First-principles data

- layered hexagonal phase of AlN containing beryllium at 25% and hafnium at 25% of the cation sites, constrained to stay flat, fully relaxed Al$_{24}$Be$_{12}$Hf$_{12}$N$_{48}$ supercell, one special quasi-random structure: HSE06 on r2SCAN+rVV10 geometries (remark: not checked against measurements) total energy relative to the wurtzite structure 147.1 meV per formula unit
- hexagonal La$_2$O$_3$ in P-3m1, trigonal, Hf$_{La}$–N$_{O}$, charge -2, on the O site with 4 La at 2.37 to 2.45 Å, atom: Hf with 1 N at 2.02 Å and 4 O at 2.07 to 2.23 Å, part of the defect: r2SCAN ΔSCF (remark: such values missed their lab check, which had only other elements; the frozen core may make Hf's shifts 10 to 20% too large) Hf 4f binding energy minus that of hafnium substituting for lanthanum in charge state +1 -1.36 eV, initial-state contribution to the Hf 4f core-level shift relative to substitutional Hf on the La site in charge state +1 -0.86 eV, final-state component of the Hf 4f CLS (vs. Hf_La with q = +1) -0.50 eV
- WSi$_2$ in I4/mmm, tetragonal, one H atom captured by the Si monovacancy, hydrogen with 1 W and 4 Si in its coordination shell: r2SCAN meta-GGA partial charge on hydrogen from Bader analysis -0.28 e, QTAIM atomic basin volume of H 4.8 Å³
- the gas-phase dissociation Ti(NMe2)4⁺ → Ti(NMe2)3 + NMe2⁺ (rearranged): ωB97M-V//ωB97X-D3(BJ) (remark: not checked against measurements) D(0 K) 2.20 eV
- cluster of 4 Re atoms on the clean W termination of WC(0001), energetically best arrangement flat on the substrate: r2SCAN+rVV10 shortest Re-Re bond length in the cluster 2.38 Å, distance to the nearest surface W atom 2.46 Å, total Bader charge of the cluster -1.40 e, sum of the Hirshfeld spin moments of the cluster atoms 0.0 Bohr magnetons, metal–support adhesion energy of the whole cluster, with the free cluster held in its adsorbed shape (positive if bound) 16.10 eV
- oxygen vacancy near the HfO$_2$/GaAs(110) interface, site 0.0 Å inside GaAs from interface 1, where the upper (110) face of GaAs meets HfO$_2$, with 1 Ga and 1 Hf nearest neighbours: HISS (remark: one site in one model; the same calculation in HSE06 missed its lab check) U_eff (q = +1) -0.16 eV, U_eff (q = 0) 1.41 eV, U_eff (q = -1) 0.00 eV
- bixbyite In2O3 in Ia-3, Zn on In's site next to interstitial H, in its lowest form at each charge: HSE06 hybrid DFT (remark: not checked against measurements) lowest eigenvalue of the elastic dipole tensor in charge state 0 (positive for lattice expansion) -3.9 eV, intermediate principal elastic dipole component, charge 0 (sign convention: positive = expansive) -1.9 eV, largest principal value of the elastic dipole tensor in charge state 0 (positive for lattice expansion) 1.6 eV
- a Ga vacancy near the interface of SiO2 on GaN(1-100), 6.3 Å into the GaN from interface 1, at a site bonded to 4 N: HSE06 hybrid DFT (remark: one site in one model) net spin moment of the cell at charge -3 0.00 Bohr magnetons, d$_{min}$(N–N) across the vacancy, q = -3 3.46 Å
- AlN, Ga$_{Al}$–Li$_{Al}$, charge +1, spin 3/2, about Cs symmetry, nucleus: N with 3 Al at 1.87 Å and 1 Li at 2.01 Å, 3.28 Å from the atom with the most spin: HSE06 hybrid DFT l = 1 component of the spin population in the atom's PAW sphere 0.184 electrons
- ZrN in Fm-3m, cubic, Ca dissolved, chemical-potential range limited by precipitation of the pure elements or by vacancies forming spontaneously, without other compounds as competing phases: PBEsol on r2SCAN geometries (remark: the same calculation in r2SCAN missed its lab check) activation energy for Zr-vacancy-mediated diffusion at equilibrium under Zr-rich conditions, referenced to the most stable site 7.57 eV, activation energy for Zr-vacancy-mediated diffusion at equilibrium under N-rich conditions, referenced to the most stable site 4.59 eV
- C on Si's site near the interface of SiO2 on the polar faces of 4H-SiC, 1.3 Å into the amorphous SiO2 from interface 2, the C face, (000-1), of 4H-SiC against SiO2, at a site bonded to 4 O: TASK (remark: one site in one model; one charge is only metastable; the same calculation in HSE06 missed its lab check) +2/+1 trap level above the valence band edge of 4H-SiC -0.28 eV, +2/0 trap level above the valence band edge of 4H-SiC -0.17 eV, +1/0 trap level above the valence band edge of 4H-SiC -0.07 eV
- 2H-MoSe2 in P63/mmc, interstitial C: r2SCAN+rVV10 with HSE06 band edges (remark: not converged with the cell's size; a lower state may be missing; a charge may not be stable) (1+/0) donor level above the valence band 0.07 eV, (1+/0) donor level below the conduction band 1.32 eV
- reaction HCOOH* → HCO* + OH* on Ru(10-15) precovered with 1.2 dmbd per nm², 1.69 nm² cell, dmbd: 2,3-dimethylbutadiene: rev-vdW-DF2 (remark: this method missed its lab check on clean surfaces' barriers; the clean surface's cell may differ in width) transition-state destabilisation relative to the clean surface, both energies referenced to the gas (positive = less stable) -0.04 eV
- V_O with added N near the a-Al$_2$O$_3$/a-InGaZn$_4$O$_7$ interface, z = 1.9 Å into amorphous Al$_2$O$_3$, with z = 0 at interface 1: r2SCAN meta-GGA (remark: one site in one model; a metastable level in HSE06; the defect moves or rebonds away from this site; includes a wider rearrangement of the stack; its depth differs with its charge; the same calculation in HSE06 missed its lab check) defect level (+3/+2) above E$_V$ of a-InGaZn$_4$O$_7$ 1.20 eV
- HfO$_2$ in Pca2$_1$, orthorhombic, Ti$_{Hf}$–H$_{i}$, energetically preferred configuration in each charge state: DD-r2SCAN (remark: not checked against measurements) relaxation volume in charge state 0 -0.2 Å³
- HfZrO4 in Pc, Ga on Hf's site next to N on O's site, polar orthorhombic phase, Hf and Zr in alternate (001) planes, charge +3, spin 1/2, on the O site with 1 Hf and 2 Zr at a mean 2.11 Å, about C1 symmetry, nucleus: O with 2 Zr at 2.05 to 2.17 Å and 1 Hf at 2.12 Å, 3.92 Å from the atom with the most spin: PBEsol on HSE06 geometries isotropic ¹⁷O HFCC -1.85 MHz, axial component of the ¹⁷O hyperfine tensor, (A∥ − A$_{iso}$)/2 -1.23 MHz, ¹⁷O C$_Q$ 1.86 MHz, N↑ − N↓ in the atom's Voronoi cell 0.007 electrons
- amorphous In-Zn oxide (In:Zn = 5:1), O atom (bonded to 3 In and 1 Zn; 3.15 Å from the defect) at an O vacancy (charge +2; the missing O was bonded to 1 In and 2 Zn; nearest metals In at 2.2 Å, Zn at 2.3 Å, Zn at 2.5 Å, In at 3.2 Å and In at 3.7 Å): r2SCAN meta-GGA (remark: such values missed their lab check; a learned potential made the glass) ¹⁷O C_Q 1.68 MHz, EFG tensor asymmetry 0.74
- aqueous Ge-O scission with H$_3$PO$_4$ as the etching species (Ge(OH)$_3$-OSiH$_3$ cluster for SiGe oxide), 6 additional explicit water molecules, 1 M etchant, associative mechanism: ωB97M-V/C-PCM//B3LYP-D4 (remark: this method missed its lab check) complexation free energy at 25 °C (reactant complex minus separated reactants) 30.2 kJ/mol, ΔG$_{TS1}$ relative to the sum of the isolated reactants (Ge–O bond making, T = 25 °C) 52.6 kJ/mol, ΔG of the first intermediate (adduct) vs. separated reactants at 25 °C 28.4 kJ/mol, relative free energy of the second transition structure (H transfer) at 25 °C, with the sum of the isolated reactants set to zero 55.6 kJ/mol, Gibbs energy ΔG of the 2nd intermediate (addition complex) relative to the infinitely separated reactants at 25 °C 49.2 kJ/mol, ΔG(separated reactants → Ge-O cleavage TS3) at 25 °C 63.4 kJ/mol
- bare 4H-SiC(11-20), recoil ejection of C from the surface, momentum imparted along the outward normal to C lying 1.56 Å below the uppermost atom and held to the surface by 4 C-Si bonds, 1.07 nm² surface cell at 0 K: r2SCAN meta-GGA (remark: Bader's method divides the host's own bonds unreliably) QTAIM charge of the kicked C atom prior to the kick -2.71 e, mean Bader charge ⟨q_Si⟩ of its bonding partners before the recoil 2.68 e
- In2O3 (Ia-3) with P on 6.25% of the In sites (1.9×10²¹ cm⁻³), periodic array of neutral dopants, site beside 6 O, at the undoped r2SCAN lattice, site symmetry 2, no spin-orbit coupling: LAK on r2SCAN geometries (remark: not checked against measurements; the host is distorted throughout the cell; the valence band edge is ill-defined) energy of the lowest VBM-derived level in the doped crystal relative to the undoped VBM -0.394 eV, Bloch spectral weight of the lowest level of the split VBM 21 %, doping-induced shift of the second-lowest sublevel of the split valence band edge -0.207 eV, share of the valence-band-edge spectral weight in the second-lowest split level 19 %, shift upon doping of the third-lowest split VB-edge level -0.032 eV, spectral weight of the third-lowest level into which the valence band edge splits 16 %
- amorphous HfO2 on monolayer WS2, O atom (bonded to 1 O at 1.46 Å and 2 Hf at 2.25 to 2.26 Å; 0.0 Å from the defect's centre; 1.5 Å into the amorphous HfO2 from the interface) at an O dangling bond (backed by three Hf) (charge +1; 1.5 Å into the amorphous HfO2 from the interface) in a stack: HSE06 on HSE06+D3(BJ) geometries (remark: one small model of the interface; the defect has rebonded away from its first site) ground-state intrinsic atomic orbital (IAO) charge on the oxygen atom -0.45 e
- InGaZnO$_4$ quenched into the amorphous state at 3 K ps⁻¹, O atom (neighbours Ga at 1.93 Å (which has 4 O), In at 2.11 Å (5 O), In at 2.20 Å (5 O)), quenched structure 6, no defects, broadening of 1 eV, energy axis shifted so the ZnO peak matches experiment: LAK with a full core hole on r2SCAN geometries (remark: not checked against measurements; a learned potential made the glass) O K-edge absorption cross section at the 1st of 5 peaks 0.74 Mb, σ$_{abs}$ at O K-edge peak 2 of 5 0.68 Mb, O K-edge XAS peak height (absolute cross section, 3rd of 5 peaks) 0.84 Mb, σ$_{peak}$ (O K-edge, peak 4 of 5) 0.71 Mb, σ$_{peak}$ (O K-edge, peak 5 of 5) 0.38 Mb
- unterminated diamond(001) surface in its 2×1 reconstruction, neutral As atom on C's site, cell cross-section 1.01 nm² parallel to the surface: HSE06-D3(BJ)//r2SCAN+rVV10 (remark: r2SCAN+rVV10 missed its lab check; a carrier lies partly on the slab's underside; includes a rearrangement of the surface; its electronic state is in doubt; the reference's carrier lies at the surface, so it depends on that one's depth) E(top layer) − E(layer 9) -8.76 eV, segregation energy from layer 9 to layer 3 (beneath a dimer row), negative if favorable -1.39 eV
- beta-Ga2O3 in C2/m, Zn on Ga's site next to Zr on Ga's site, charge +1, spin 1/2, on the Ga site with 4 O at a mean 1.84 Å and the Ga site with 6 O at a mean 2.00 Å, about C1 symmetry, nucleus: Ga with 4 O at 1.83 to 1.88 Å, 3.25 Å from the atom with the most spin: DD-PBE0 on HSE06 geometries (remark: the isotropic part lacks core polarization) gallium-69 contact hyperfine constant -28.3 MHz, axial hyperfine coupling constant b of ⁶⁹Ga (with A∥ = a + 2b) 0.50 MHz